Computed values

r²SCAN with semicore states predicts that an In atom (bonded to 6 O at 2.12 to 2.23 Å) in InGaZnO4 (amorphous, low density, 5.53 g/cm³) (undefected host, quenched structure no. 5) (remark: such values missed their lab check, which had only other elements; a learned potential made the glass) has a quadrupole coupling C_Q of ¹¹⁵In of 155 MHz.

HSE06 on r²SCAN geometries gives a Ga atom (bonded to 4 O; 3.95 Å from the defect) at an O vacancy holding one H (charge +1; as H on metal; the missing O was bonded to 2 Ga and 1 Zn; nearest metals Ga at 1.8 Å, Ga at 2.1 Å, Ga at 3.2 Å, Zn at 3.4 Å and Zn at 3.4 Å) in amorphous InGaZnO_x (In/Ga/Zn molar ratio 1/1/2) (remark: such values missed their lab check; a learned potential made the glass; includes a lasting rearrangement of the glass) a quadrupole coupling C_Q of ⁷¹Ga of -25.9 MHz.